Simulation summary

KGdSeS (No. 10) by PBEsol -> highest spin magnetic moment among all atomic sites 6.929 μB
YCu3As2 (No. 164) by PBEsol -> heat of formation -0.50 eV/atom
Cd2OTe (No. 122) by LDA -> density of electronic states g(E) within roughly 0.4 eV on either side of the Fermi level 0.210 states/eV per atom
BaCaAg4Ge4 (No. 123), m/n superlattice, m = 1, n = 1 by PBEsol -> V/N 21.0 Å^3/atom